Mg<sub>2</sub>AgGa (P4/mmm, no. 123) was studied in r2SCAN, where its R(450 nm) equals 78 %, its R(550 nm) equals 81 %, its R(633 nm) equals 87 % and its R(650 nm) equals 88 %.
Within r2SCAN, Sc8RhAu2 (C2/m) is found to have a Fermi-level DOS projected onto Sc 3d orbitals (per eV per Sc atom) of 0.41, a Fermi-level DOS projected onto Rh 4d orbitals (per eV per Rh atom) of 0.13 and a Fermi-level DOS projected onto Au 5d orbitals (per eV per Au atom) of 0.042.
Within r2SCAN, Zn<sub>3</sub>P<sub>2</sub>S<sub>8</sub> (P-3m1, no. 164) is found to have a calculated E<sub>g</sub> of 2.17 eV. As measured, Zn3P2S8 (cubic) has a band gap of 3.3 eV.
Within r2SCAN, CsNiHfS<sub>3</sub> (Cmcm, no. 63) is found to have an E<sub>form</sub> of -1.44 eV/atom.